DFT-LDA gives MgAgAlSe3 (Cm) (remark: doubtful: it includes the strain energy of another functional's geometry) an enthalpy of formation of -0.76 eV atom⁻¹.
r2SCAN meta-GGA gives NbAg4 (I4/m) an electronic DOS in a window of about ±0.2 eV centered on the Fermi energy of 0.908 states/eV per atom, a Hill shear modulus of 33.08 GPa, a Young's modulus (Voigt–Reuss–Hill average) of 91.40 GPa, an elastic tensor component C11 of 161.6 GPa, an elastic tensor component C12 of 104.3 GPa and an elastic tensor component C13 of 116.8 GPa.